Computed values

diffusion of the As interstitial or interstitialcy along the Σ5 (001) twist grain boundary in diamond-cubic Si, defect charge state 0
functional: HSE06 hybrid DFT
remark: not checked against measurements
migration barrier (along [310]): 2.04 eV
migration barrier (along [-130]): 2.17 eV
migration barrier in the easiest direction minus the bulk's: 1.86 eV
migration barrier in the easiest direction minus the bulk's, plus the segregation energy: -0.26 eV

diamond (carbon), interstitial K (K_i) diffusion, path: the lowest for long-range travel, charge +1
functional: HSE06 hybrid DFT
remark: a doubtful electronic state
migration barrier: 2.59 eV